Computed values

Pt2PdGa (space group Fmmm, no. 69) was studied in r2SCAN, where its interband ε2 (0.5 eV) equals 76, its interband ε2 (0.75 eV) equals 47, its interband ε2 (1 eV) equals 29, its interband ε2 (1.25 eV) equals 27, its interband ε2 (1.5 eV) equals 31 and its interband ε2 (2 eV) equals 36.
Within r2SCAN, ScTi2AuN (space group P4/mmm, no. 123) is found to have an interband ε2 (0.5 eV) of 37, an interband ε2 (0.75 eV) of 27, an interband ε2 (1 eV) of 28, an interband ε2 (1.25 eV) of 28, an interband ε2 (1.5 eV) of 27 and an interband ε2 (2 eV) of 19.
Within r2SCAN, Nb14RhGa (space group Cmmm, no. 65) is found to have an interband ε2 (3 eV) of 18 and an interband ε2 (5 eV) of 16.
Y6Ag2Zn (space group Immm, no. 71) was studied in r2SCAN, where its interband ε2 (3 eV) equals 8.1 and its interband ε2 (5 eV) equals 4.7.
IrInGa (space group Pnma, no. 62) was studied in r2SCAN, where its interband ε2 (3 eV) equals 14 and its interband ε2 (5 eV) equals 11.
Within r2SCAN, LaZn2Al2 (space group I4/mmm, no. 139) is found to have an interband ε2 (0.5 eV) of 31, an interband ε2 (0.75 eV) of 29, an interband ε2 (1 eV) of 33, an interband ε2 (1.25 eV) of 31, an interband ε2 (1.5 eV) of 26 and an interband ε2 (2 eV) of 24.
Mg4CuZn2 (space group R-3m) was studied in r2SCAN, where its interband ε2 (0.5 eV) equals 83, its interband ε2 (0.75 eV) equals 49, its interband ε2 (1 eV) equals 20, its interband ε2 (1.25 eV) equals 19, its interband ε2 (1.5 eV) equals 27 and its interband ε2 (2 eV) equals 28.
AgNiSe2 (space group R-3m, no. 166) was studied in r2SCAN, where its interband ε2 (0.5 eV) equals 50, its interband ε2 (0.75 eV) equals 28, its interband ε2 (1 eV) equals 11, its interband ε2 (1.25 eV) equals 17, its interband ε2 (1.5 eV) equals 19 and its interband ε2 (2 eV) equals 14.
Within r2SCAN, face-centered cubic protactinium is found to have an interband ε2 (0.5 eV) of 53, an interband ε2 (0.75 eV) of 52, an interband ε2 (1 eV) of 47, an interband ε2 (1.25 eV) of 55, an interband ε2 (1.5 eV) of 52 and an interband ε2 (2 eV) of 37.
Within r2SCAN, Nb5Mo4Rh (space group P4/mmm, no. 123) is found to have an interband ε2 (3 eV) of 20 and an interband ε2 (5 eV) of 19.
WC-type zirconium monosulfide was studied in r2SCAN, where its interband ε2 (0.5 eV) equals 15, its interband ε2 (0.75 eV) equals 13, its interband ε2 (1 eV) equals 13, its interband ε2 (1.25 eV) equals 17, its interband ε2 (1.5 eV) equals 19 and its interband ε2 (2 eV) equals 20.
La2Pd3P (space group Fmmm, no. 69) was studied in r2SCAN, where its interband ε2 (3 eV) equals 12 and its interband ε2 (5 eV) equals 8.4.
Within r2SCAN, SrAu2Si2 (space group P4/nmm, no. 129) is found to have an interband ε2 (3 eV) of 8.9 and an interband ε2 (5 eV) of 6.3.
CrMnRhGe (space group F-43m) was studied in r2SCAN, where its interband ε2 (3 eV) equals 18 and its interband ε2 (5 eV) equals 11.
Within r2SCAN, YMgPt4Al2 (space group R-3m) is found to have an interband ε2 (0.5 eV) of 62, an interband ε2 (0.75 eV) of 55, an interband ε2 (1 eV) of 46, an interband ε2 (1.25 eV) of 41, an interband ε2 (1.5 eV) of 30 and an interband ε2 (2 eV) of 18.
Within r2SCAN, BaRu2C2 (space group Fddd, no. 70) is found to have an interband ε2 (3 eV) of 14 and an interband ε2 (5 eV) of 7.7.
half-Heusler MgPdSb was studied in r2SCAN, where its interband ε2 (0.5 eV) equals 18, its interband ε2 (0.75 eV) equals 16, its interband ε2 (1 eV) equals 5.0, its interband ε2 (1.25 eV) equals 2.7, its interband ε2 (1.5 eV) equals 1.8 and its interband ε2 (2 eV) equals 0.85.
Ba2PtGe (space group R3m, no. 160) was studied in r2SCAN+rVV10, where its interband ε2 (0.5 eV) equals 34, its interband ε2 (0.75 eV) equals 22, its interband ε2 (1 eV) equals 27, its interband ε2 (1.25 eV) equals 25, its interband ε2 (1.5 eV) equals 18 and its interband ε2 (2 eV) equals 6.7.
Within r2SCAN, ordered RhSn0.25Si0.75 (space group Pm, no. 6) is found to have an interband ε2 (3 eV) of 16 and an interband ε2 (5 eV) of 11.
ThCoBN (space group P4/nmm, no. 129) was studied in r2SCAN, where its interband ε2 (3 eV) equals 13 and its interband ε2 (5 eV) equals 5.4.
Within r2SCAN, LaRuGa2 (space group Pnma, no. 62) is found to have an interband ε2 (3 eV) of 18 and an interband ε2 (5 eV) of 8.9.
Ti5Ni4Ru (space group P4/mmm, no. 123) was studied in r2SCAN, where its interband ε2 (0.5 eV) equals 73, its interband ε2 (0.75 eV) equals 33, its interband ε2 (1 eV) equals 24, its interband ε2 (1.25 eV) equals 17, its interband ε2 (1.5 eV) equals 14 and its interband ε2 (2 eV) equals 11.
VW5Cr4 (space group P4/mmm) was studied in r2SCAN, where its interband ε2 (3 eV) equals 26 and its interband ε2 (5 eV) equals 24.
Within r2SCAN, ordered BaMg0.5Zn3.5 (space group P-4m2, no. 115) is found to have an interband ε2 (0.5 eV) of 70, an interband ε2 (0.75 eV) of 39, an interband ε2 (1 eV) of 34, an interband ε2 (1.25 eV) of 22, an interband ε2 (1.5 eV) of 19 and an interband ε2 (2 eV) of 13.